At the optB86b-vdW level, a 5-layer stack of WSe2 in AbA CaC AbA BcB CbC stacking (sites lettered from the bottom, anions in capitals) (remark: not checked against measurements) shows a valence band edge referenced to the upper vacuum level of -5.087 eV and a conduction-band minimum (CBM) measured from the upper-surface vacuum level of -4.019 eV.
At the rev-vdW-DF2 level, a parallel bilayer of MoS2 in AbA BcB stacking (at -1% biaxial strain, sites lettered from the bottom, anions in capitals) (remark: not checked against measurements) shows a valence band edge referenced to the upper vacuum level of -5.813 eV and a conduction-band minimum (CBM) measured from the upper-surface vacuum level of -4.484 eV.